TiTaO4(0 1 0) surface (space group #13), thickness t = 5.6 Å
functional: PBEsol+DMFT
largest paramagnetic-state d-shell local moment at long times: 0.963 μ_B
largest instantaneous d-electron local moment: 1.341 μ_B

MnPdO4 (space group #2), Cr_Mn center, 1 of 6 replaced
functional: PBEsol+DMFT
largest paramagnetic-state d-shell local moment at long times: 2.904 μ_B
largest instantaneous d-electron local moment: 3.112 μ_B

Ba2Pb2TaNb3O12 (space group I4mm)
functional: PBEsol+DMFT
largest paramagnetic-state d-shell local moment at long times: 0.287 μ_B
largest instantaneous d-electron local moment: 1.536 μ_B
quasiparticle mass enhancement: 1.254

LiFeAl2O6 (space group #12)
functional: PBEsol+DMFT
remark: not the ground state
largest paramagnetic-state d-shell local moment at long times: 2.923 μ_B
largest instantaneous d-electron local moment: 3.175 μ_B

TiFePt2, (100) film, approximately 8 Å in thickness, {110}-oriented with respect to the parent tetragonal axes
functional: PBEsol+DMFT
largest paramagnetic-state d-shell local moment at long times: 2.722 μ_B
largest instantaneous d-electron local moment: 2.868 μ_B

Mn4InCo7Si4 (space group Fd-3m), far pair
functional: PBEsol+DMFT
largest paramagnetic-state d-shell local moment at long times: 3.370 μ_B
largest instantaneous d-electron local moment: 3.557 μ_B

VPt2Se6 (space group P-31m)
functional: PBEsol+DMFT
largest paramagnetic-state d-shell local moment at long times: 1.665 μ_B
largest instantaneous d-electron local moment: 2.254 μ_B

nickel oxide (NiO) (space group #225), Au_Ni center, 12.5% Au substitution
functional: PBEsol+DMFT
remark: not the ground state
largest paramagnetic-state d-shell local moment at long times: 1.901 μ_B
largest instantaneous d-electron local moment: 1.927 μ_B

Mn6Fe6Pt2CoNi (space group #107)
functional: PBEsol+DMFT
largest paramagnetic-state d-shell local moment at long times: 3.517 μ_B
largest instantaneous d-electron local moment: 3.689 μ_B

Sc3MnS6 (space group R3)
functional: PBEsol+DMFT
remark: doubtful: the run may have ended in a false, metastable or unconverged electronic or spin state
largest paramagnetic-state d-shell local moment at long times: 4.019 μ_B
largest instantaneous d-electron local moment: 4.130 μ_B

TaVSi(1 0 0) surface (space group #129), thickness t = 5.3 Å
functional: PBEsol+DMFT
largest paramagnetic-state d-shell local moment at long times: 0.574 μ_B
largest instantaneous d-electron local moment: 2.041 μ_B
quasiparticle mass enhancement: 1.273

La2IrNi4Sb3 (space group #115), Sn_Sb center (4-fold site), 16.7% Sn substitution
functional: PBEsol+DMFT
largest paramagnetic-state d-shell local moment at long times: 0.140 μ_B
largest instantaneous d-electron local moment: 1.008 μ_B

NbSnS2Se2 (space group #12)
functional: PBEsol+DMFT
largest paramagnetic-state d-shell local moment at long times: 0.213 μ_B
largest instantaneous d-electron local moment: 1.712 μ_B
quasiparticle mass enhancement: 1.159

NiCu5(10-10) surface (space group #164), thickness t = 6.5 Å
functional: PBEsol+DMFT
largest paramagnetic-state d-shell local moment at long times: 0.357 μ_B
largest instantaneous d-electron local moment: 0.999 μ_B
quasiparticle mass enhancement: 1.687

NbRhCo4 (space group F-43m), neutral Co vacancy, 24-atom cell
functional: PBEsol+DMFT
largest paramagnetic-state d-shell local moment at long times: 0.740 μ_B
largest instantaneous d-electron local moment: 1.755 μ_B

Co2Al3(0 0 1) surface (space group #139), thickness t = 14.1 Å
functional: PBEsol+DMFT
largest paramagnetic-state d-shell local moment at long times: 0.362 μ_B
largest instantaneous d-electron local moment: 1.345 μ_B
quasiparticle mass enhancement: 1.599

MnNi2Al3(1 1 0) surface (space group #123), thickness t = 4.0 Å
functional: PBEsol+DMFT
largest paramagnetic-state d-shell local moment at long times: 3.248 μ_B
largest instantaneous d-electron local moment: 3.447 μ_B

Ni3GaB (space group #166)
functional: PBEsol+DMFT
largest paramagnetic-state d-shell local moment at long times: 0.057 μ_B
largest instantaneous d-electron local moment: 1.013 μ_B
quasiparticle mass enhancement: 1.248

BaCuCrAs2 (space group I-4m2), neutral Cr vacancy, 25-atom cell
functional: PBEsol+DMFT
largest paramagnetic-state d-shell local moment at long times: 2.643 μ_B
largest instantaneous d-electron local moment: 3.163 μ_B

Mn6Al17CdSi2 (space group #8)
functional: PBEsol+DMFT
largest paramagnetic-state d-shell local moment at long times: 0.730 μ_B
largest instantaneous d-electron local moment: 2.019 μ_B

monoclinic nickel tungstate, Ga_W center, 1 of 4 replaced
functional: PBEsol+DMFT
remark: not the ground state
largest paramagnetic-state d-shell local moment at long times: 1.786 μ_B
largest instantaneous d-electron local moment: 1.853 μ_B

Ni2AuSn2Sb2 (space group #166)
functional: PBEsol+DMFT
largest paramagnetic-state d-shell local moment at long times: 0.055 μ_B
largest instantaneous d-electron local moment: 0.958 μ_B
quasiparticle mass enhancement: 1.128

Mg14MnBi (space group #187)
functional: PBEsol+DMFT
largest paramagnetic-state d-shell local moment at long times: 3.445 μ_B
largest instantaneous d-electron local moment: 3.553 μ_B

FeRhCo2 (space group I-4m2), (100) surface, 5.4 Å film
functional: PBEsol+DMFT
largest paramagnetic-state d-shell local moment at long times: 2.720 μ_B
largest instantaneous d-electron local moment: 2.892 μ_B

iron carbide (Fe3C) (space group #62)
functional: PBEsol+DMFT
largest paramagnetic-state d-shell local moment at long times: 0.851 μ_B
largest instantaneous d-electron local moment: 1.969 μ_B
quasiparticle mass enhancement: 1.991

B2 RhGa (space group #221)
functional: PBEsol+DMFT
largest paramagnetic-state d-shell local moment at long times: 0.040 μ_B
largest instantaneous d-electron local moment: 1.173 μ_B
quasiparticle mass enhancement: 1.084

Mn6WCr (space group #38)
functional: PBEsol+DMFT
largest paramagnetic-state d-shell local moment at long times: 1.969 μ_B
largest instantaneous d-electron local moment: 2.671 μ_B

MgCo (space group #227)
functional: PBEsol+DMFT
largest paramagnetic-state d-shell local moment at long times: 0.583 μ_B
largest instantaneous d-electron local moment: 1.496 μ_B

IrCo2(1 0 0) surface (space group #12), thickness t = 8.9 Å
functional: PBEsol+DMFT
largest paramagnetic-state d-shell local moment at long times: 1.354 μ_B
largest instantaneous d-electron local moment: 1.817 μ_B
quasiparticle mass enhancement: 2.429

chalcopyrite copper aluminum ditelluride, Cr_Cu center, 1 of 8 replaced
functional: PBEsol+DMFT
largest paramagnetic-state d-shell local moment at long times: 4.719 μ_B
largest instantaneous d-electron local moment: 4.750 μ_B

Cr5NiS8(1 0 0) surface (space group #2), thickness t = 10.1 Å
functional: PBEsol+DMFT
remark: not the ground state
largest paramagnetic-state d-shell local moment at long times: 2.713 μ_B
largest instantaneous d-electron local moment: 3.058 μ_B

VCuGa2 (space group P4/mmm), Pd substituting for Cu, 1 in 8
functional: PBEsol+DMFT
largest paramagnetic-state d-shell local moment at long times: 0.330 μ_B
largest instantaneous d-electron local moment: 1.938 μ_B